Computed values

- In3GaAl3P7 (Cm): LDA calculated width of the largest electronic gap close to EF 0.955 eV, calculated HOMO-LUMO energy gap ΔEHL 0.955 eV
- MgZrRhIn(1 1 0) slab (F-43m), 9.3 Å film: r2SCAN+SOC WF 3.8 eV
- Cd8S5SeTe2 (Pmm2), Mn incorporated on the Cd sublattice (site 1 of 6), 1 in 16: r2SCAN ΔE_sub -0.4 eV
- CsSrBiBr6(11-20) slab (P312), 15.3 Å film: HISS calculated Eg^dir 4.229 eV
- Cr2GaC (R3m), (11-20) surface, 7.1 Å film: PBEsol near-Fermi-level density of states (DOS, window half-width ≈ 0.2 eV) 0.790 states/eV per atom, spin polarization near the Fermi level 21.98 %
- BaCuSi (P-6m2), (11-20) surface, 12.3 Å film: r2SCAN+SOC WF 2.9 eV
- TiTa2Ru4Al(1 1 0) slab (P4/mmm), 8.7 Å film: r2SCAN+SOC calculated energy band gap 0.0 eV
- BaSr2Pd (Cmcm), Ca incorporated on the Sr sublattice, 1 in 12: MS1 (remark: doubtful: it includes the strain energy of another functional's geometry) ΔE_sub 0.0 eV